Calculated properties

With the study of doping limits (r2SCAN+rVV10, against HSE06's band edges), we obtain for GeAs2Se4 (space group R-3m) an upper limit of the Fermi level under n-type doping, measured down from the CBM of 0.95 eV and a lowest Fermi level attainable by p-type doping, referenced to the VBM of 0.36 eV.
With r2SCAN+U, we obtain for Sr3MoO6 (space group No. 148) a bulk modulus B0 of 102 GPa.